Simulation summary

r2SCAN run on strontium gallate (I-4) finished: energy of formation = -2.39 eV per atom
r²SCANh run on LaMg4N12NaZn12 (P312) finished: energy of formation = -0.34 eV per atom
r²SCAN+rVV10 run on Na2Sr4Zn5Si5 (R3m) finished: energy of formation = -0.41 eV per atom
HSE06 run on layered perovskite strontium orthotitanate finished: energy of formation = -3.16 eV per atom [measured: formation enthalpy -2287.4 kJ/mol (298 K)]